Computed values

amorphous indium gallium zinc oxide with an atomic ratio of In:Ga:Zn = 3:2:1, O atom (bonded to 2 In and 2 Ga at 1.85 to 2.42 Å), defect-free, melt-quenched sample 6 by LAK on r²SCAN geometries (remark: such values missed their lab check; a learned potential made the glass) → ¹⁷O NMR quadrupolar coupling parameter C_Q 3.70 MHz
Mo(110)/a-Al2O3/Mo(110) MIM structure with 6.2 added oxygen atoms per nm², Mo atom (bonded to 1 O at 2.06 Å and 9 Mo at 2.59 to 3.24 Å; 4.3 Å from the defect's centre; in the electrode's outer plane) at N on O's site (1.0 Å outside the electrode's outer plane) in a stack by LAK ΔSCF on r²SCAN geometries (remark: atoms' shifts narrowly missed their lab check; one small model of the interface; the stack has a lower, rebuilt form; includes a wider rearrangement of the stack; atoms move off their sites) → ΔE_B(Mo 3d) relative to the same atom in the defect-free system -0.31 eV
bilayer of GaSe-type Ga2SeTe (Se-Ga-Ga-Te from the bottom) on ZrSe2 in AbC AccA stacking, registry given bottom first, anions in caps, strained to a shared lattice constant a by optB86b-vdW (remark: not checked against measurements; rough, as the gap is nearly or fully closed) → absolute VBM position (referenced to the vacuum above) -4.902 eV, E_CBM w.r.t. the vacuum above the top surface -4.848 eV
N-adsorbed Ru(10-10) (θ = 4.4 N/nm², initially adsorbate-free surface), reaction NH3(g) → N(surface) + 3/2 H2(g), 0.92 nm² surface cell by RPBE//r²SCAN+rVV10 (remark: r2SCAN+rVV10 missed its lab check; r2SCAN+rVV10's magnetism here may be an artefact) → mean ΔE_rxn from zero up to this coverage 0.47 eV
Ga-Zn-O in the amorphous phase (Ga:Zn at. ratio 1:1), O atom (of a hydroxyl; neighbours Ga at 1.98 Å (which has 5 O), Zn at 1.98 Å (4 O), Zn at 2.00 Å (4 O); H at 1.019 Å; 1.02 Å from the defect) at interstitial H (charge +1; as a hydroxyl; nearest metals Zn at 2.3 Å, Ga at 2.3 Å, Zn at 2.4 Å, Ga at 2.6 Å and Ga at 2.6 Å), broadened by 1 eV, energy scale aligned to the experimental peak of ZnO by LAK with a full core hole on r²SCAN geometries (remark: not checked against measurements; a learned potential made the glass) → O K-edge XANES peak cross-section (only peak) 1.77 Mb
bixbyite In2O3 (space group #206), Ga_In–F_i, lowest-energy configuration for each charge state by HSE06 (remark: not checked against measurements) → ΔE_f (q = -1, E_F = E_VBM) at a hydrostatic volume change ΔV/V_0 = -1.5% -26 meV, ΔE_f (q = -1, E_F = E_VBM) at a hydrostatic volume change ΔV/V_0 = +1.5% 21 meV, ΔE_f at -2% biaxial strain in the (001) plane, lowest-energy defect orientation, q = -1, E_F = E_VBM -54 meV, ΔE_f at +2% biaxial strain in the (001) plane, lowest-energy defect orientation, q = -1, E_F = E_VBM 17 meV, change in defect formation energy at -1% strain under uniaxial stress along [110] for charge state -1, most favorable orientation, Fermi level at the VBM -43 meV, change in defect formation energy at +1% strain under uniaxial stress along [110] for charge state -1, most favorable orientation, Fermi level at the VBM -33 meV
CoCl2(10-14) with an extra CoCl2 formula unit, added Co atom (originally bonded to 4 Cl) carrying 2 OCH3 (the surface has 2 Cl fewer), 1.49 nm² surface cell by r²SCAN+rVV10 → QTAIM charge of the Co atom 1.20 e, total net charge on the ligands (Bader) -1.19 e, displacement of the Co atom away from the surface 0.52 Å, shortest cobalt–surface bond length 2.15 Å, remaining back-bond count of the Co atom to the surface 1
shorted parallel-plate capacitor made of (0001)-oriented WZ AlN and (001)-oriented, nickel-terminated NiSi2 electrodes, 8 cation planes thick, fluorite-type NiSi2 strained to fit the film, abrupt single-domain model, polarized from bottom to top, with one N vacancy in the outermost layer at the bottom interface, one per 75 Å², neutral cell by RPBE on r²SCAN+rVV10 geometries (remark: not checked against measurements; an electrode reconstructed) → E_f(vacancy) (vs. N2 at 0 K, uncorrected) 2.28 eV
H3O⁺-assisted cleavage of the Si–N bond by H3PO4 in water for the Si(CH3)2(NH2)-NHSiH3 cluster model of SiCN, 3 more waters included explicitly, 1 mol dm⁻³ etchant with its components already associated, proceeds associatively by ωB97M-V/C-PCM//B3LYP-D4 (remark: this method missed its lab check; the change with temperature is unreliable; the vibrations don't confirm a saddle; ωB97M-V's Si-N barriers are far below those from measured etch rates) → log10 of the per-bond transition state theory rate in s⁻¹ at 80 °C with 1 M preformed etchant complex 9.2, log10 of the per-bond transition state theory rate in s⁻¹ at 160 °C with 1 M preformed etchant complex 9.8
Na2Si2O5 (amorphous), one H2 molecule, solute at rest in its lowest-energy site in one amorphous cell, centred 2.32 Å from the nearest atom of the solute-free host, minimum solute–host separation r(H–O) = 2.33 Å by r²SCAN+rVV10 (remark: a learned potential made the glass) → molecular Bader charge -0.02 e, molecular bond distance d_mol 0.754 Å, maximum atomic displacement of the glass 0.06 Å, deformation energy of the glass 0.01 eV
W_Hf substitutional defect near the interface of amorphous HfO2 on 1L WSe2, 7-coordinated site (all O) in amorphous HfO2, 2.7 Å away from interface 1 by r²SCAN+rVV10 (remark: one site in one model; shallow levels aren't counted) → stable charge state with the Fermi level at the VBM of monolayer WSe2 2 e, stable charge state with the Fermi level at the conduction band minimum of monolayer WSe2 0.00 e
HfSiO4 (space group I41/amd), Pd on Si's site by r2SCAN → Bader charge on Pd for defect charge state q = -4 0.15 e
O-atom transfer IrH(PF3)3(g) + N2O(g) → IrH(O)(PF3)3(g) + N2(g) by PBE0-D3(BJ)//ωB97X-D3(BJ) (remark: the same calculation in ωB97M-V missed its lab check on activation energies; strong spin-orbit coupling is left out; a far lower saddle may exist) → relative enthalpy of the triplet transition state for step 1 of 2 at 298 K (separated reactants = 0) 221.1 kJ mol⁻¹
amorphous Ru45Ta30N25 (a-Ru45Ta30N25), prepared by melt quenching, static atoms by LDA + Kubo-Greenwood on PBEsol geometries (remark: the same calculation in r2SCAN missed its lab check on glasses; a learned potential made the glass) → electrical resistivity in the T → 0 limit 175 μΩ·cm
reaction Hf(cyclo[CCHCHCHCH])Cp(NH)Cl* → Hf(cyclo[CCHCHCHCH])CpCl* + NH* on Hf/N-terminated HfN(100) by optB88-vdW//rev-vdW-DF2 (remark: this method puts whole depositions too far uphill) → ΔE of reaction with adsorbates at infinite separation 1.07 eV
RhSi (space group Pnma), C migration by the interstitial mechanism, in the fastest direction, along [100], under 1 bar each of CH4 and H2, as if the solution stayed dilute and no compound formed by PBEsol + harmonic transition-state theory on rescaled r²SCAN geometries and vibrations (remark: not checked against measurements) → log₁₀[Φ/(atoms m⁻¹ s⁻¹)] at 100 °C -44.5, log₁₀[Φ/(atoms m⁻¹ s⁻¹)] at 400 °C -12.3, log₁₀[Φ/(atoms m⁻¹ s⁻¹)] at 800 °C 2.9
ZrSiO4 (space group #141), V_O–V_Si, charge -1, spin 1/2, about C1 symmetry, nucleus: Si with 4 O at 1.62 to 1.63 Å, 5.49 Å from the atom with the most spin by HSE06 (remark: this charge is never the stable one) → site spin magnetisation (Voronoi-cell integration) 0.000 electrons
BP (space group F-43m), in shear on (111) along [11-2], other stresses relaxed by RPBE (remark: the same calculation in r2SCAN missed its lab check; another distortion may set in much earlier; the crystal gives way abruptly) → ideal shear strength (first maximum of the true stress) 26.4 GPa
α-Al2O3 (space group #167), C_O–F_O, charge +1, spin 1, about C1 symmetry, nucleus: Al with 5 O at 1.85 to 1.99 Å and 1 C at 1.97 Å, 1.97 Å from the atom with the most spin by r²SCAN on HSE06 geometries (remark: the ground state is unsure) → ²⁷Al quadrupolar coupling constant -7.87 MHz, site spin magnetisation (Voronoi-cell integration) 0.034 electrons
galena (PbS), Mo_Pb by G0W0@r²SCAN + r²SCAN+rVV10 relaxation energies (remark: spin-orbit coupling matters here, and is left out; less sure for a partly filled d or f shell; a charge may not be stable; not converged with the cell's size; not checked against measurements) → E(4+/3+) - E_VBM 0.33 eV
a shorted capacitor of tetragonal (P4mm) PbZr0.5Ti0.5O3 (001) between Ni-ended NiAl(001) electrodes, 16 cation planes thick, ending in (Zr,Ti)O2 below and PbO above, ordered alloy, CsCl-type NiAl strained to fit the film, abrupt single-domain model by LDA on r²SCAN+rVV10 geometries (remark: not checked against measurements) → ΔE (P_up state minus P_down state) -0.35 J m⁻²
amorphous InGaZnO4, Zn atom (bonded to 4 O; 2.52 Å from the defect) at interstitial H (charge +1; as a hydroxyl; nearest metals In at 2.5 Å, Zn at 2.5 Å, Zn at 2.5 Å, Ga at 2.8 Å and Zn at 3.1 Å) by LAK on r²SCAN geometries (remark: such values missed their lab check; a learned potential made the glass) → ⁶⁷Zn quadrupole coupling constant (C_Q) 14.0 MHz
amorphous indium gallium zinc oxide with an atomic ratio of In:Ga:Zn = 5:1:6, O atom (neighbours Zn at 1.91 Å (which has 3 O), In at 2.14 Å (6 O), In at 2.20 Å (6 O); 2.99 Å from the defect) at an O vacancy holding one H (charge 0; as H on metal; the missing O was bonded to 1 In, 1 Ga and 1 Zn; nearest metals Zn at 1.7 Å, Ga at 1.8 Å, In at 2.3 Å, Zn at 3.4 Å and Zn at 3.5 Å) by r2SCAN (remark: not checked against measurements; a learned potential made the glass; it may ionize in a larger cell; this form is never the stable one in HSE06) → ¹⁷O isotropic hfcc -48.9 MHz, smallest-magnitude principal component of the oxygen-17 hyperfine interaction -36.8 MHz, principal ¹⁷O hyperfine coupling constant of intermediate magnitude -37.0 MHz, principal ¹⁷O hyperfine coupling constant of largest magnitude -72.8 MHz
gaseous Nb(OMe)3, name: trimethoxoniobium by CCSD(T)//ωB97X-D3(BJ) (remark: not checked against measurements; spin-contaminated) → adiabatic electron affinity E_ea 0.04 eV, vertical photodetachment energy of the anion 0.51 eV
F_O in amorphous In-Zn oxide (In:Zn = 5:1), oxygen position formerly bound to one zinc (1.90 Å) and two indium atoms (2.09, 2.22 Å) by HSE06 (relaxed in HSE06) (remark: a learned potential made the glass; not checked against measurements; one site in one model) → Fermi level, counted upwards from the conduction band minimum, at which the ion takes two electrons and parts into a neutral O vacancy and a distant ion (charge +1) 1.77 eV
inward diffusion of P at the Si-terminated tetragonal MoSi2(112) surface, 1.2 P atoms/nm², from its most stable site up to 2.15 Å deep to that 2.15 to 4.3 Å deep by rev-vdW-DF2 (remark: not checked against measurements; a host atom moved far off its site; metastable, as a structure with a displaced host atom lies over 1 eV lower; the saddle leads to a state with a displaced host atom; not the effective barrier, as the route passes a lower minimum that would trap the atom) → transition-state energy relative to the initial state, excluding zero-point energy 1.55 eV
LaAlO3 (amorphous), reaction Al-O + CH3OH → Al-OCH3 + H-O of one molecule with one Al-O bond, lowest of all such bonds tested by r²SCAN+rVV10 (remark: this method missed its lab check on reaction energies; a learned potential made the glass; the search is unsure in glasses with a metal; the attacked bond doesn't fully break) → ΔE_rxn (vs. free molecule + empty glass, negative = favourable) -0.63 eV
Ga-Zn-O in the amorphous phase (Ga:Zn at. ratio 1:2), Zn atom (bonded to 4 O; 3.50 Å from the defect) at interstitial H (charge -1; as a hydroxyl; nearest metals Ga at 2.4 Å, Ga at 2.5 Å, Zn at 2.8 Å, Ga at 2.8 Å and Zn at 3.3 Å) by LAK on r²SCAN geometries (remark: such values missed their lab check; a learned potential made the glass; it may ionize in a larger cell; metals trap two of the electrons, and in HSE06 such forms are almost never as stable as charge +1; includes a lasting rearrangement of the glass) → ⁶⁷Zn quadrupole coupling constant (C_Q) 38.6 MHz
bare (0001) face of beta-Si3N4, C atom (bonded to 3 H and C; 1.8 Å above the adsorbate-free surface's top heavy atom) of intact adsorbed Ti(OiPr)4, at a coverage of 0.67/nm² by r²SCAN on r²SCAN+rVV10 geometries (remark: the surface is metastable, as it has a lower form) → C Bader charge (ground state) -0.16 e, Bader charge on C in the core-hole state, including the charge of the hole -1.19 e, number of electrons gained by the adsorbate on core-hole formation from Bader analysis, which overestimates the charge transfer 0.20
gas-phase protolysis Ti(N(CH3)2)3Cp + HI → Ti(N(CH3)2)3I + CpH by PW6B95-D3(BJ)//ωB97X-D3(BJ) (remark: the same calculation in ωB97M-V missed its lab check on activation energies; a far lower saddle may exist) → 298 K activation enthalpy for the singlet channel measured from the separated-reactant asymptote 92.5 kJ mol⁻¹
amorphous In-Ga-Zn oxide (In:Ga:Zn = 2:3:1), O atom (bonded to 3 In; 3.11 Å from the defect) at interstitial H (charge -1; as H on metal; nearest metals Zn at 1.7 Å, Zn at 2.0 Å, In at 2.4 Å, In at 2.8 Å and Ga at 3.6 Å) by r2SCAN (remark: such values missed their lab check; a learned potential made the glass; usually not the lowest form at this charge; includes a lasting rearrangement of the glass) → ¹⁷O NMR quadrupolar coupling parameter C_Q 4.02 MHz, quadrupolar asymmetry parameter η_Q 0.45
single Sn adatom at a square-microfacet (A-type) step on the Pd(111) surface by transition-state theory on r²SCAN+rVV10 with PBEsol's prefactor (remark: this method missed its lab check on barriers; the slab's magnetism may be an artefact) → downhill hop rate across the step edge, per path, 25 °C 23 s⁻¹, downhill hop rate across the step edge, per path, 100 °C 3500 s⁻¹, downhill hop rate across the step edge, per path, 250 °C 1.1e+06 s⁻¹, downhill hop rate across the step edge, per path, 400 °C 2.5e+07 s⁻¹